Calculated properties

The recoil ejection of V from the surface of (100) face of VN with no adsorbed species (kick along the outward normal to the V atom, which has 5 V-N bonds to the surface and lies 0.33 Å below the highest atom, 0.67 nm² cell at 0 K) was studied in r²SCAN molecular dynamics (remark: not checked against measurements; r2SCAN probably overstates the slab's magnetism; the free atom's calculated spin isn't the real one's), where its outward kinetic energy of the emitted vanadium atom far from the surface, estimated for a recoil of 8.125 eV equals 0.06 eV and its outward kinetic energy of the emitted vanadium atom far from the surface, estimated for a recoil of 11.53 eV equals 3.60 eV.